rhombohedral sodium molybdenum oxide (NaMoO2) (R-3m, No. 166), (0001)-oriented surface by DFT-r2SCAN → surface energy 0.86 J/m^2
hexagonal titanium iron gallium germanide (Ti3Fe3GaGe2) (P-62m, No. 189), (11-20)-oriented surface by DFT-r2SCAN → surface energy 2.21 J/m^2
triclinic cesium cobalt iron telluride (Cs2Co3FeTe4) (P1, No. 1), (011)-oriented surface by DFT-r2SCAN → surface energy 0.20 J/m^2
triclinic magnesium rhenium oxide (MgReO3) (P-1, No. 2), (110)-oriented surface by DFT-r2SCAN → surface energy 1.39 J/m^2